amorphous In-Ga-Zn oxide (In:Ga:Zn = 1:4:1), O atom (neighbours Ga at 1.90 Å (which has 4 O), Ga at 1.92 Å (4 O), In at 2.08 Å (4 O); 2.44 Å from the defect) at an O vacancy (charge 0; the missing O was bonded to 3 Ga; nearest metals Ga at 1.4 Å, Ga at 1.7 Å, Ga at 2.0 Å, Ga at 3.3 Å and Ga at 3.7 Å), 1 eV broadening, energy scale calibrated to ZnO's measured peak by r2SCAN with half a core hole (remark: such values missed their lab check; a learned potential made the glass; includes a lasting rearrangement of the glass) → O K-edge absorption threshold (taken at a cross-section of 0.25 Mb) 532.32 eV, O K-edge absorption centroid position in the 528–548 eV window 538.80 eV, energy position of peak 1 of 3 in the O K-edge X-ray absorption near-edge structure 534.0 eV, O K-edge absorption peak energy (2nd of 3 peaks) 537.4 eV, energy of the 3rd of 3 absorption maxima at the oxygen K edge 544.1 eV
cubic IrAl (Pm$\bar{3}$m, #221), Fe diffusing by the vacancy mechanism, on the Al sublattice, in a pair with one Al vacancy by optB86b-vdW on r2SCAN geometries (remark: not checked against measurements; activation energies built on it missed their lab check) → migration energy for three-dimensional diffusion 2.64 eV, peak energy of the highest impurity–vacancy exchange step, measured from the most strongly bound impurity–vacancy pair 2.64 eV
α-Ga$_{2}$O$_{3}$ (R-3c) with Si/(Si+Ga) = 3.12% (1.3×10²¹ cm⁻³), without spin-orbit coupling, periodic arrangement of neutral dopant atoms, undoped bulk r2SCAN cell dimensions by HSE06 on r2SCAN geometries (remark: this method missed its lab check) → electron optical mass parallel to c for the rigid-band host at equal carrier concentration 0.439 m0, optical mass tensor component normal to c for undoped host bands rigidly filled to the same electron density 0.414 m0
bare TiC(100), ordered monolayer of the carboxylic acid C7H6O2 (R-COOH → RCOO* + ½ H2, R = phenyl), 4.29 molecules per nm², 2 per cell by rev-vdW-DF2 (remark: not checked against measurements) → SAM formation energy per molecule vs the unfunctionalized surface and gas-phase precursor (negative if exothermic) -1.36 eV, grafting energy per unit area from the vapour onto the ungrafted surface (negative = favourable) -5.8 eV/nm², work function Φ of the uncoated substrate 4.68 eV
non-crystalline Ga-Zn oxide of metal composition Ga:Zn = 2:1, O atom (bonded to 2 Ga and 1 Zn; 3.77 Å from the defect) at an O vacancy with one H 2.8 Å away (charge -1; as H on metal; the missing O was bonded to 2 Ga and 1 Zn; the metals nearest to the vacant site are Ga at 1.5 Å, Ga at 1.5 Å, Zn at 2.6 Å, Ga at 3.5 Å and Zn at 3.5 Å) by HSE06 on r2SCAN geometries (remark: such values missed their lab check; a learned potential made the glass; metals trap two of the electrons) → ¹⁷O quadrupole coupling constant (C_Q) 5.40 MHz
amorphous indium gallium zinc oxide with an atomic ratio of In:Ga:Zn = 10:1:1, Ga atom (bonded to 4 O; 3.60 Å from the defect) at interstitial H (charge -1; as H on metal; nearest metals In at 1.9 Å, In at 2.0 Å, Zn at 2.5 Å, In at 3.0 Å and In at 3.6 Å) by r2SCAN (remark: such values missed their lab check; a learned potential made the glass; usually not the lowest form at this charge) → ⁷¹Ga quadrupole coupling constant (C_Q) -18.8 MHz, EFG tensor asymmetry 0.67
H transfer from adsorbed CH$_{3}$CCH$_{3}$ to the Ni/Si-terminated NiSi(010) surface (unit cell with b < a < c) to give CH$_{3}$CCH$_{2}$* and H* by harmonic transition-state theory on optB88-vdW//rev-vdW-DF2 (remark: the same calculation in rev-vdW-DF2 missed its lab check on barriers; the barrier may be too low, as DFT didn't follow the whole path) → lg(k$_{fwd}$/s⁻¹) at 200 °C 3.2, lg(k$_{fwd}$/s⁻¹) at 300 °C 4.9, lg(k$_{fwd}$/s⁻¹) at 400 °C 6.0, base-10 logarithm of the per-site reverse rate constant in s⁻¹ at 300 °C and unit coverages 4.8
a single Zr adatom at an A step (with a square microfacet) of Al(111) by transition-state theory on RPBE with r2SCAN+rVV10's prefactor (remark: the same calculation in r2SCAN+rVV10 missed its lab check on barriers; the adatom is metastable, as it's lower once it enters or rearranges the surface; the prefactor is assumed, and may be tenfold off) → frequency per pathway of exchange descent at the step edge at 25 °C 1.3e+10 s⁻¹, frequency per pathway of exchange descent at the step edge at 100 °C 3.6e+10 s⁻¹